First-principles data

Sr2CaUP4 (strontium calcium uranium phosphide) (space group P2/m) | r2SCAN+rVV10 shifted to the HSE06 gap | calculated onset energy in excess of the band gap Eg: 0.61 eV | direct absorption edge (α = 10 μm⁻¹): 1.73 eV | direct absorption coefficient at 589 nm: 20 per μm | maximum theoretical PV efficiency for a 0.5-micrometer-thick absorber (direct absorption only): 8.3 %
Tl2UPu2Se6 (thallium uranium plutonium selenide) (space group C2/m) | r2SCAN+rVV10 shifted to the HSE06 gap | calculated onset energy in excess of the band gap Eg: 0.08 eV | direct absorption edge (α = 10 μm⁻¹): 2.16 eV | direct absorption coefficient at 589 nm: 6.3 per μm | maximum theoretical PV efficiency for a 0.5-micrometer-thick absorber (direct absorption only): 22.6 %
ordered Mg0.4Cd0.2Zn0.4Se (space group Imm2) | r2SCAN+rVV10 shifted to the HSE06 gap | calculated onset energy in excess of the band gap Eg: 0.16 eV | direct absorption edge (α = 10 μm⁻¹): 3.66 eV | direct absorption coefficient at 589 nm: 0.00 per μm | maximum theoretical PV efficiency for a 0.5-micrometer-thick absorber (direct absorption only): 10.6 %
ordered CsScTe0.5Se1.5 (space group P3m1) | r2SCAN+rVV10 shifted to the HSE06 gap | calculated onset energy in excess of the band gap Eg: 0.96 eV | direct absorption edge (α = 10 μm⁻¹): 2.59 eV | direct absorption coefficient at 589 nm: 0.0076 per μm | maximum theoretical PV efficiency for a 0.5-micrometer-thick absorber (direct absorption only): 8.5 %
KBeMnS3 (potassium beryllium manganese sulfide) (space group Cmcm) | r2SCAN shifted to the HSE06 gap | calculated onset energy in excess of the band gap Eg: 0.96 eV | direct absorption edge (α = 10 μm⁻¹): 2.38 eV | direct absorption coefficient at 589 nm: 0.31 per μm | maximum theoretical PV efficiency for a 0.5-micrometer-thick absorber (direct absorption only): 14.6 %
Zr2TeSe3 (space group C2/m) | r2SCAN+rVV10 shifted to the HSE06 gap | calculated onset energy in excess of the band gap Eg: 0.55 eV | direct absorption edge (α = 10 μm⁻¹): 1.28 eV | direct absorption coefficient at 589 nm: 53 per μm | maximum theoretical PV efficiency for a 0.5-micrometer-thick absorber (direct absorption only): 6.1 %
Li4Ce3Se8 (lithium cerium selenide) (space group R-3m) | r2SCAN+rVV10 shifted to the HSE06 gap | calculated onset energy in excess of the band gap Eg: 0.19 eV | direct absorption edge (α = 10 μm⁻¹): 2.10 eV | direct absorption coefficient at 589 nm: 10 per μm | maximum theoretical PV efficiency for a 0.5-micrometer-thick absorber (direct absorption only): 23.1 %
AgBi2F8 (space group C2/m) | r2SCAN shifted to the HSE06 gap | calculated onset energy in excess of the band gap Eg: 0.16 eV | direct absorption edge (α = 10 μm⁻¹): 2.00 eV | direct absorption coefficient at 589 nm: 18 per μm | maximum theoretical PV efficiency for a 0.5-micrometer-thick absorber (direct absorption only): 21.9 %
ordered NaIn1.5Ga0.5Br3 (space group C2/m) | r2SCAN+rVV10 shifted to the HSE06 gap | calculated onset energy in excess of the band gap Eg: 0.15 eV | direct absorption edge (α = 10 μm⁻¹): 3.30 eV | direct absorption coefficient at 589 nm: 0.00 per μm | maximum theoretical PV efficiency for a 0.5-micrometer-thick absorber (direct absorption only): 15.7 %
defect chalcopyrite HgAl2Te4 | r2SCAN+rVV10 shifted to the HSE06 gap | calculated onset energy in excess of the band gap Eg: 0.06 eV | direct absorption edge (α = 10 μm⁻¹): 2.66 eV | direct absorption coefficient at 589 nm: 1.6 per μm | maximum theoretical PV efficiency for a 0.5-micrometer-thick absorber (direct absorption only): 21.2 %
RbMg4Bi2Sb (rubidium magnesium bismuth antimonide) (space group P4/mmm) | r2SCAN shifted to the HSE06 gap + spin-orbit coupling | calculated onset energy in excess of the band gap Eg: 0.21 eV | direct absorption edge (α = 10 μm⁻¹): 2.06 eV | direct absorption coefficient at 589 nm: 11 per μm | maximum theoretical PV efficiency for a 0.5-micrometer-thick absorber (direct absorption only): 21.6 %
Ag2CuBr4 (silver copper bromide) (space group I-42m) | r2SCAN+rVV10 shifted to the HSE06 gap | calculated onset energy in excess of the band gap Eg: 0.15 eV | direct absorption edge (α = 10 μm⁻¹): 1.71 eV | direct absorption coefficient at 589 nm: 15 per μm | maximum theoretical PV efficiency for a 0.5-micrometer-thick absorber (direct absorption only): 27.9 %
MnOF (space group R-3m) | r2SCAN+U shifted to the HSE06 gap | calculated onset energy in excess of the band gap Eg: 0.00 eV | direct absorption edge (α = 10 μm⁻¹): 2.38 eV | direct absorption coefficient at 589 nm: 0.00 per μm | maximum theoretical PV efficiency for a 0.5-micrometer-thick absorber (direct absorption only): 16.1 %
C16H12BrMnN2O3S (space group P-1) | r2SCAN+rVV10 shifted to the HSE06 gap | calculated onset energy in excess of the band gap Eg: 0.08 eV | direct absorption edge (α = 10 μm⁻¹): 2.90 eV | direct absorption coefficient at 589 nm: 0.00 per μm | maximum theoretical PV efficiency for a 0.5-micrometer-thick absorber (direct absorption only): 11.2 %
RbVOBr4 (space group C2) | r2SCAN+rVV10 shifted to the HSE06 gap | calculated onset energy in excess of the band gap Eg: 0.02 eV | direct absorption edge (α = 10 μm⁻¹): 2.19 eV | maximum theoretical PV efficiency for a 0.5-micrometer-thick absorber (direct absorption only): 22.8 %
BaSrBiAt (space group R3m) | r2SCAN+rVV10 shifted to the HSE06 gap | calculated onset energy in excess of the band gap Eg: 0.09 eV | direct absorption edge (α = 10 μm⁻¹): 1.89 eV | direct absorption coefficient at 589 nm: 15 per μm | maximum theoretical PV efficiency for a 0.5-micrometer-thick absorber (direct absorption only): 30.4 %